Calculated properties

| Formula | Symmetry | Case | Functional | Remark | Energy relative to the R3m structure [meV/atom] |
|---|---|---|---|---|---|
| HgSbAs | P3m1 | - | LDA | doubtful: it includes the strain energy of another functional's geometry | -60.84 |
| 4H-SiC | - | initial symmetry P63mc, configuration 1 | SevenNet-l3i5 (machine-learned potential) | - | 0.93 |